Computed values

- Sc2ZrAl3 (space group No. 74): r2SCAN meta-GGA average partial charge on scandium by Bader partitioning 1.25 e, average partial charge on zirconium by Bader partitioning 0.73 e, average partial charge on aluminum by Bader partitioning -1.07 e
- A-site-ordered perovskite GdCu3Mn4O12: r2SCAN+U average partial charge on gadolinium by Bader partitioning 2.17 e, average partial charge on copper by Bader partitioning 1.22 e, average partial charge on manganese by Bader partitioning 1.97 e, average partial charge on oxygen by Bader partitioning -1.14 e
- VCuZn6 (space group P4/mmm): r2SCAN meta-GGA average partial charge on vanadium by Bader partitioning 0.83 e, average partial charge on copper by Bader partitioning -0.17 e, average partial charge on zinc by Bader partitioning -0.11 e
- C14H12O6S3 (space group No. 15): r2SCAN+rVV10 average partial charge on carbon by Bader partitioning 0.22 e, average partial charge on hydrogen by Bader partitioning 0.06 e, average partial charge on oxygen by Bader partitioning -1.24 e, average partial charge on sulfur by Bader partitioning 1.21 e
- Er2(C2O4)(HPO3)2·4H2O (space group No. 2): r2SCAN meta-GGA average partial charge on erbium by Bader partitioning 2.33 e, average partial charge on hydrogen by Bader partitioning 0.39 e, average partial charge on carbon by Bader partitioning 1.76 e, average partial charge on phosphorus by Bader partitioning 3.67 e, average partial charge on oxygen by Bader partitioning -1.39 e
- TlCuMnSe2 (space group No. 119): r2SCAN meta-GGA average partial charge on thallium by Bader partitioning 0.61 e, average partial charge on copper by Bader partitioning 0.31 e, average partial charge on manganese by Bader partitioning 1.04 e, average partial charge on selenium by Bader partitioning -0.98 e
- ordered GdOI0.5Br0.5 (space group No. 99): r2SCAN+rVV10 average partial charge on gadolinium by Bader partitioning 2.09 e, average partial charge on oxygen by Bader partitioning -1.36 e, average partial charge on iodine by Bader partitioning -0.70 e, average partial charge on bromine by Bader partitioning -0.76 e
- ordered Rb0.5K0.5ReO4 (space group No. 12): r2SCAN meta-GGA average partial charge on rubidium by Bader partitioning 0.93 e, average partial charge on potassium by Bader partitioning 0.90 e, average partial charge on rhenium by Bader partitioning 2.90 e, average partial charge on oxygen by Bader partitioning -0.95 e